Crystal, Space group, Method, Result, observed
yttrium orthovanadate, "I41/amd, #141", Boltzmann equation in r2SCAN, "share of the lattice thermal conductivity that is tunnelling between modes at 300 K by the Boltzmann equation in r2SCAN 4.99 %; ratio of the best direction's lattice thermal conductivity to the worst's at 300 K by the Boltzmann equation in r2SCAN 1.43; lattice thermal conductivity in its worst direction at 300 K by the Boltzmann equation in r2SCAN 8.05 W/(m K); mean width of the phonons, as a share of their frequency, at 300 K by the Boltzmann equation in r2SCAN 1.93 %; mean lattice thermal conductivity at 300 K by the Boltzmann equation in r2SCAN 9.20 W/(m K); mean lattice thermal conductivity in r2SCAN at 300 K in grains of 20 nm 4.42 W/(m K)", "thermal conductivity = 9.5 W/(m K) (single crystal, along c, undoped, approximate literature average)"
Ac3InS6, "Cmc21, #36", Boltzmann equation in r2SCAN+rVV10, "share of the lattice thermal conductivity that is tunnelling between modes at 300 K by the Boltzmann equation in r2SCAN 4.04 %; ratio of the best direction's lattice thermal conductivity to the worst's at 300 K by the Boltzmann equation in r2SCAN 1.47; lattice thermal conductivity in its worst direction at 300 K by the Boltzmann equation in r2SCAN 2.85 W/(m K); mean width of the phonons, as a share of their frequency, at 300 K by the Boltzmann equation in r2SCAN 1.43 %; mean lattice thermal conductivity at 300 K by the Boltzmann equation in r2SCAN 3.40 W/(m K)", -
chalcopyrite magnesium silicon arsenide, -, Boltzmann equation in r2SCAN, "share of the lattice thermal conductivity that is tunnelling between modes at 300 K by the Boltzmann equation in r2SCAN 1.00 %; ratio of the best direction's lattice thermal conductivity to the worst's at 300 K by the Boltzmann equation in r2SCAN 1.02; lattice thermal conductivity in its worst direction at 300 K by the Boltzmann equation in r2SCAN 20.92 W/(m K); mean width of the phonons, as a share of their frequency, at 300 K by the Boltzmann equation in r2SCAN 0.50 %; mean lattice thermal conductivity in r2SCAN at 300 K 21.1 W/(m K)", -
Y3CuGeSe7, "P63, #173", Boltzmann equation in r2SCAN+rVV10, "share of the lattice thermal conductivity that is tunnelling between modes at 300 K by the Boltzmann equation in r2SCAN 15.91 %; ratio of the best direction's lattice thermal conductivity to the worst's at 300 K by the Boltzmann equation in r2SCAN 1.03; lattice thermal conductivity in its worst direction at 300 K by the Boltzmann equation in r2SCAN 1.48 W/(m K); mean width of the phonons, as a share of their frequency, at 300 K by the Boltzmann equation in r2SCAN 2.72 %; mean lattice thermal conductivity at 300 K by the Boltzmann equation in r2SCAN 1.51 W/(m K)", -
α-germanium monosulfide, -, Boltzmann equation in r2SCAN+rVV10, "share of the lattice thermal conductivity that is tunnelling between modes at 300 K by the Boltzmann equation in r2SCAN 3.00 %; ratio of the lattice thermal conductivity in r2SCAN with dispersion forces at 300 K in the best direction to that in the worst 5.79; lattice thermal conductivity in its worst direction at 300 K by the Boltzmann equation in r2SCAN 1.90 W/(m K); mean width of the phonons, as a share of their frequency, in r2SCAN with dispersion forces at 300 K 1.2 %; mean lattice thermal conductivity at 300 K by the Boltzmann equation in r2SCAN 5.73 W/(m K)", "thermal conductivity = 2 W/(m K) (single crystal, 298 K, approximate)"
BaZnB2O5, "C2, #5", Boltzmann equation in r2SCAN, "share of the lattice thermal conductivity that is tunnelling between modes at 300 K by the Boltzmann equation in r2SCAN 7.16 %; ratio of the lattice thermal conductivity in r2SCAN at 300 K in the best direction to that in the worst 2.28; lattice thermal conductivity in r2SCAN at 300 K in the worst direction 1.94 W/(m K); mean width of the phonons, as a share of their frequency, in r2SCAN at 300 K 3.8 %; mean lattice thermal conductivity at 300 K by the Boltzmann equation in r2SCAN 3.02 W/(m K)", -
Cd6RhO8, "Fm-3m, #225", Boltzmann equation in r2SCAN, "share of the lattice thermal conductivity that is tunnelling between modes at 300 K by the Boltzmann equation in r2SCAN 7.44 %; mean width of the phonons, as a share of their frequency, at 300 K by the Boltzmann equation in r2SCAN 4.25 %", -
MgHgZn2S4, I-42m, Boltzmann equation in r2SCAN, "share of the lattice thermal conductivity that is tunnelling between modes at 300 K by the Boltzmann equation in r2SCAN 3.44 %; ratio of the best direction's lattice thermal conductivity to the worst's at 300 K by the Boltzmann equation in r2SCAN 1.38; lattice thermal conductivity in its worst direction at 300 K by the Boltzmann equation in r2SCAN 2.82 W/(m K); mean width of the phonons, as a share of their frequency, at 300 K by the Boltzmann equation in r2SCAN 1.82 %; mean lattice thermal conductivity at 300 K by the Boltzmann equation in r2SCAN 3.53 W/(m K); mean lattice thermal conductivity in r2SCAN at 300 K in grains of 20 nm 1.31 W/(m K)", -
Ba3Ti2O7, "Fmm2, #42", Boltzmann equation in r2SCAN, "share of the lattice thermal conductivity that is tunnelling between modes at 300 K by the Boltzmann equation in r2SCAN 11.00 %; ratio of the best direction's lattice thermal conductivity to the worst's at 300 K by the Boltzmann equation in r2SCAN 1.80; lattice thermal conductivity in its worst direction at 300 K by the Boltzmann equation in r2SCAN 2.81 W/(m K); mean width of the phonons, as a share of their frequency, at 300 K by the Boltzmann equation in r2SCAN 3.70 %; mean lattice thermal conductivity in r2SCAN at 300 K 4.09 W/(m K)", -
GaAlSb2, "P-4m2, #115", Boltzmann equation in r2SCAN+rVV10, "share of the lattice thermal conductivity that is tunnelling between modes at 300 K by the Boltzmann equation in r2SCAN 0.08 %; ratio of the best direction's lattice thermal conductivity to the worst's at 300 K by the Boltzmann equation in r2SCAN 1.13; lattice thermal conductivity in its worst direction at 300 K by the Boltzmann equation in r2SCAN 38.25 W/(m K); mean width of the phonons, as a share of their frequency, at 300 K by the Boltzmann equation in r2SCAN 0.42 %; mean lattice thermal conductivity at 300 K by the Boltzmann equation in r2SCAN 41.56 W/(m K)", -
MgZnTeSe, "R3m, #160", Boltzmann equation in r2SCAN+rVV10, "share of the lattice thermal conductivity that is tunnelling between modes at 300 K by the Boltzmann equation in r2SCAN 0.93 %; ratio of the best direction's lattice thermal conductivity to the worst's at 300 K by the Boltzmann equation in r2SCAN 1.10; lattice thermal conductivity in its worst direction at 300 K by the Boltzmann equation in r2SCAN 6.96 W/(m K); mean width of the phonons, as a share of their frequency, at 300 K by the Boltzmann equation in r2SCAN 1.36 %; mean lattice thermal conductivity in r2SCAN with dispersion forces at 300 K 7.19 W/(m K)", -
AgGaTeSe, "Cc, #9", Boltzmann equation in r2SCAN+rVV10, "share of the lattice thermal conductivity that is tunnelling between modes at 300 K by the Boltzmann equation in r2SCAN 10.96 %; ratio of the best direction's lattice thermal conductivity to the worst's at 300 K by the Boltzmann equation in r2SCAN 1.10; lattice thermal conductivity in its worst direction at 300 K by the Boltzmann equation in r2SCAN 0.87 W/(m K); mean width of the phonons, as a share of their frequency, at 300 K by the Boltzmann equation in r2SCAN 4.26 %; mean lattice thermal conductivity in r2SCAN with dispersion forces at 300 K 0.921 W/(m K)", -
CdZn2S3, Cc, Boltzmann equation in r2SCAN, "share of the lattice thermal conductivity that is tunnelling between modes at 300 K by the Boltzmann equation in r2SCAN 1.25 %; ratio of the best direction's lattice thermal conductivity to the worst's at 300 K by the Boltzmann equation in r2SCAN 1.14; lattice thermal conductivity in its worst direction at 300 K by the Boltzmann equation in r2SCAN 9.83 W/(m K); mean width of the phonons, as a share of their frequency, in r2SCAN at 300 K 1.4 %; mean lattice thermal conductivity at 300 K by the Boltzmann equation in r2SCAN 10.47 W/(m K)", -
ferroelectric LiNbO3, R3c, Boltzmann equation in r2SCAN, "share of the lattice thermal conductivity that is tunnelling between modes at 300 K by the Boltzmann equation in r2SCAN 10.00 %; ratio of the best direction's lattice thermal conductivity to the worst's at 300 K by the Boltzmann equation in r2SCAN 1.35; lattice thermal conductivity in its worst direction at 300 K by the Boltzmann equation in r2SCAN 4.09 W/(m K); mean width of the phonons, as a share of their frequency, at 300 K by the Boltzmann equation in r2SCAN 3.00 %; mean lattice thermal conductivity in r2SCAN at 300 K 4.58 W/(m K)", thermal conductivity = 4.18 W/(m K)
LaI2Br, "Cmcm, #63", Boltzmann equation in r2SCAN+rVV10, "share of the lattice thermal conductivity that is tunnelling between modes at 300 K by the Boltzmann equation in r2SCAN 4.87 %; ratio of the best direction's lattice thermal conductivity to the worst's at 300 K by the Boltzmann equation in r2SCAN 4.01; lattice thermal conductivity in r2SCAN with dispersion forces at 300 K in the worst direction 0.618 W/(m K); mean width of the phonons, as a share of their frequency, in r2SCAN with dispersion forces at 300 K 2.2 %; mean lattice thermal conductivity at 300 K by the Boltzmann equation in r2SCAN 1.81 W/(m K)", -
BaSr2O3, "P-3m1, #164", Boltzmann equation in r2SCAN, "share of the lattice thermal conductivity that is tunnelling between modes at 300 K by the Boltzmann equation in r2SCAN 6.23 %; ratio of the best direction's lattice thermal conductivity to the worst's at 300 K by the Boltzmann equation in r2SCAN 1.02; lattice thermal conductivity in its worst direction at 300 K by the Boltzmann equation in r2SCAN 4.15 W/(m K); mean width of the phonons, as a share of their frequency, in r2SCAN at 300 K 3.8 %; mean lattice thermal conductivity at 300 K by the Boltzmann equation in r2SCAN 4.21 W/(m K)", -